Computed values

Within HSE06, interstitial W in diamond cubic Si in Fd-3m (net spin 1 μB at charge +1 and 0 μB at charge 0) (remark: from an extrapolated curve; such barriers missed their lab check, and real ones can be far lower) is found to have a classical activation energy for hole capture at charge 0, from the CC diagram of 0.24 eV.

A C atom (in C7H9Ru; bonded to H, 2 C and Ru; one of 4 alike) of the adsorbed product of the step O-H* + Ru(EtCp)(dmpd) → O-Ru(EtCp)* + Hdmpd (dmpd = 2,4-dimethylpentadienyl) on α-cristobalite SiO2(101) with 4.9 single silanols per nm² (coverage 0.61 per nm²) was studied in PBEsol ΔSCF on r2SCAN+rVV10 geometries (remark: its lab check passed, but had no case like this; the product may have lower forms), where its C 1s BE (vs. E_vac of the adsorbate-free surface, one-point calibration to experiment) equals 290.43 eV.

The reaction O-[C4H12NSi]* + Hf(MeCp)2Me2 → O-Hf(MeCp)2Me* + [C4H12NSi]Me (Hf(MeCp)2Me2 = dimethylbis(methylcyclopentadienyl)hafnium) at a full inhibitor layer of bis(dimethylamino)dimethylsilane (bound by SiMe2(NMe2)2 + H* → SiC4H12N* + C2H7N; 1.7 per nm²) on a-HfO2 slab with 6.7 surface OH per nm² (simulation cell cross-section 1.19 nm²) was studied in HSE06-D3(BJ)//r2SCAN+rVV10 (remark: not checked against measurements; from a constrained structure, not a true saddle; one patch of a glass that a learned potential made; other bonds change too), where its ΔE‡ relative to the separated reactants equals 3.00 eV.

The reaction Si-N + H2 → Si-H + H-N of one molecule with one Si-N bond in amorphous silicon nitride with excess silicon and 13 at.% incorporated H (SiN:H, simulated as Si52N56H16) (at one 1.79 Å bond picked for a low transition state, with the attacked Si bonded to 2 N and 2 Si, and the leaving N to 3 Si at angles of 112° and 115° to the bond, with the molecule beside it, before it reacts) was studied in r2SCAN+rVV10 (remark: the glass is a bond-switching model), where its Si–N distance for the scissile bond (attacked to departing atom) equals 1.79 Å, its distance from the molecule-derived attacking H to the attacked Si site equals 2.93 Å, its internuclear distance r between the attacking and transferred H atoms of the molecule equals 0.75 Å and its r(leaving N···transferred H) equals 2.29 Å.

Within PBEsol + defect scattering theory, Zr_Al in intermetallic Zr3Al in Pm-3m (remark: not checked against measurements) is found to have a Δρ_0/c in the dilute limit of 13.6 μΩ cm per at.%.

CH2 adsorbed on Ru(10-15) was studied in RPBE//rev-vdW-DF2 (remark: the same calculation in rev-vdW-DF2 missed its lab check), where its formation energy relative to CH4(g) and H2(g) equals 0.85 eV.

An O atom (bonded to 1 In and 2 Ga at 1.79 to 2.08 Å) in a-InGaZnO4 (low density, 4.75 g/cc) (no defects, quench #7) was studied in r2SCAN with semicore states (remark: such values missed their lab check; a learned potential made the glass), where its ¹⁷O quadrupole coupling constant (C_Q) equals 4.52 MHz.

V_Si in 4H-SiC (Si site with quasi-cubic stacking, spin magnetic moments of 3 μB in the -1 charge state and 2 μB in the -2 charge state, with the -1 state in a metastable atomic configuration) was studied in r2SCAN, where its ΔQ in the one-dimensional configuration coordinate diagram (-1/-2) equals 0.64 amu^½ Å and its max. atomic displacement, -1/-2 equals 0.05 Å.

dissociative electron attachment to gas-phase SCl2 yielding Cl⁻ and SCl was studied in r2SCAN-D4//ωB97X-D3(BJ) (remark: not checked against measurements), where its 0 K thermochemical limit for the reaction equals -0.98 eV.

the gas-phase EI fragmentation pathway WH2F4 + e⁻ → WHF4 + H⁺ + 2e⁻ was studied in ωB97M-V//ωB97X-D3(BJ) (remark: not checked against measurements), where its 0 K thermochemical limit for the reaction equals 15.46 eV.

The etch step *TiF + *O + HF(g) + H2O(g) → *TiF-F + *O-H + H2O(g) (HF splitting its H-F bond over TiF and O, with H2O as the proton's relay) on fluorinated anatase TiO2(001), with 4.7 terminal F per nm² (1.28 nm^2 surface supercell) was studied in r2SCAN+rVV10 (remark: not checked against measurements), where its reaction energy ΔE = E(separated products) − E(separated reactants) equals -1.06 eV, its reaction energy to the adsorbed products, referenced to the separated reactants, excluding desorption equals -1.82 eV and its energy of the desorbed gaseous product relative to its adsorbed state equals 0.76 eV.

The reaction Si-N + HF → Si-F + H-N of one molecule with one Si-N bond in Si3N4 in the amorphous state (one bond chosen for product stability, 1.66 Å long, coordination 4 N at the attacked Si and 2 Si at the leaving N, angle at that N 113°) was studied in r2SCAN+rVV10 (remark: this method missed its lab check on reaction energies; a learned potential made the glass; the molecule splits at another bond first; the attacked bond doesn't fully break), where its energy of reaction from the separated gas molecule and glass, negative when energetically favored equals -2.05 eV.

initially clean W(110) after adsorption of 1.2 O atoms per nm² (0.85 nm^2 surface supercell) was studied in RPBE//r2SCAN+rVV10 (remark: r2SCAN+rVV10 missed its lab check on level shifts), where its work function equals 4.65 eV and its work function shift with respect to the unmodified surface equals 0.01 eV.

Within transition-state theory on optB88-vdW//r2SCAN+rVV10, HfCl4 adsorbed on a full inhibitor layer of bis(dimethylamino)dimethylsilane (bound by SiMe2(NMe2)2 → SiC4H12N* + C2H6N*; 1.1 per nm²) on pristine TiN(100) (simulation cell cross-section 1.78 nm²) (remark: not checked against measurements; its electronic state is in doubt; with estimated vibrations) is found to have an Arrhenius E_a for molecular desorption at 250 °C of 2.67 eV, a 150 °C rate constant for desorption as the intact molecule, as log10(k/s⁻¹) of -13.8, a 250 °C rate constant for desorption as the intact molecule, as log10(k/s⁻¹) of -7.7 and a 350 °C rate constant for desorption as the intact molecule, as log10(k/s⁻¹) of -3.6.

Within rev-vdW-DF2//r2SCAN+rVV10, the reaction GeH3* → GeH2* + H* (decomposition of an adsorbed fragment; the group's H moves to a surface Ge atom that is three or more bonds from its site, and its Ge atom bonds to a surface Ge atom that is two bonds from its site) at the two atoms of one dimer (Ge-GeH3 and Ge-H) on Ge monolayer on Si(001)-(2×1), bare except at the reaction site (periodic surface cell, 2.36 nm²) (remark: not checked against measurements) is found to have a reaction energy for forming the product at the most favorable site found of -0.33 eV.

An In atom (bonded to 5 O; to 6 O without the defect; 3.49 Å from the defect) at interstitial H (charge -1; as a hydroxyl; nearest metals In at 2.4 Å, In at 2.5 Å, In at 2.6 Å, In at 2.8 Å and In at 3.1 Å) in In2O3 in the amorphous state was studied in HSE06 on r2SCAN geometries (remark: such values missed their lab check, which had only other elements; a learned potential made the glass; the structure isn't a minimum in HSE06; metals trap two of the electrons, and in HSE06 such forms are almost never as stable as charge +1; includes a lasting rearrangement of the glass), where its ¹¹⁵In NMR quadrupolar coupling parameter C_Q equals -160 MHz.

an O vacancy near the interface of amorphous Al2O3 on amorphous InGa3Zn2O8 (1.3 Å into the amorphous Al2O3 from interface 2, total charge 0, reaction: the O vacancy + H2 → 2 H on its cations) was studied in HSE06 (remark: one path at one site in one model; not checked against measurements), where its E_IS − E(site⁰) − E(H2, gas) equals 1.12 eV, its apparent activation energy relative to the separated neutral site and gas-phase H2 equals 1.43 eV and its final-state energy on the reaction path, measured from the unreacted neutral site and isolated H2 equals -0.22 eV.

the elementary step CH3CH2I* + * → CH2CH2I* + H* on Ir(111) was studied in RPBE//rev-vdW-DF2 (remark: not checked against measurements), where its reaction energy E_rxn, non-interacting separate adsorbates equals 0.10 eV.

Within PBE0-D3(BJ)//ωB97X-D3(BJ), the gas-phase reaction e + Ru(N2) → Ru⁺ + N2 + 2e (remark: not checked against measurements; an atom's spin-orbit lowering may be too small) is found to have a 0 K thermochemical limit for the reaction of 8.00 eV.

Within r2SCAN-D4//ωB97X-D3(BJ), the gas-phase reaction Hf(CH3O)(MeCp)2(CH3) + cyclo[OSiH2OSiH2] → Hf(OSiH2OSiH2CH3)(CH3O)(MeCp)2 (second reactant: a molecular model of a siloxane ring of two Si; surface modeled: silica) (remark: not checked against measurements) is found to have an enthalpy change from reactants to products at 298 K of -217.6 kJ mol⁻¹.

Within r2SCAN+rVV10, Ru_Cd in hexagonal CdSe (remark: the spin is unsure) is found to have an unpaired electron count at charge +2 of 0.0, an unpaired electron count at charge +1 of 1 and a μ_Ru in the PAW sphere at defect charge state q = +1 of 0.69 μ_B.

An O atom (bonded to 1 Ga and 3 Zn; to 1 Ga and 2 Zn without the defect; 3.67 Å from the defect) at an O vacancy (charge +2; the missing O was bonded to 4 Zn; nearest metals Zn at 2.4 Å, Zn at 2.5 Å, Zn at 2.5 Å, Zn at 2.7 Å and Zn at 3.6 Å) in amorphous Ga-Zn oxide (Ga:Zn = 1:5) was studied in LAK on r2SCAN geometries (remark: such values missed their lab check; a learned potential made the glass), where its ¹⁷O quadrupole coupling constant (C_Q) equals -2.51 MHz.

the gas-phase reaction CH3C(O)OH + cyclo[OSiH2OSiH2] → CH3C(O)OSiH2OSiH2OH (second reactant: a molecular model of a siloxane ring of two Si; surface modeled: silica) was studied in ωB97M-V//ωB97X-D3(BJ) (remark: not checked against measurements), where its enthalpy change from reactants to products at 298 K equals -134.3 kJ mol⁻¹, its Gibbs free energy of reaction at 100 °C and 1 bar equals -81.6 kJ mol⁻¹, its Gibbs free energy of reaction at 200 °C and 1 bar equals -66.7 kJ mol⁻¹, its Gibbs free energy of reaction at 300 °C and 1 bar equals -51.9 kJ mol⁻¹ and its Gibbs free energy of reaction at 400 °C and 1 bar equals -37.1 kJ mol⁻¹.

Within PBE0-D3(BJ), the gas-phase reaction ZnCl(dmp) → ZnCl + dmp (dmp: 3-dimethylaminopropyl) (remark: not checked against measurements) is found to have a bond dissociation energy at 298 K (as an enthalpy) of 334.1 kJ mol⁻¹ and a ΔS(298 K, 1 bar) for the reaction of 190 J/(mol K).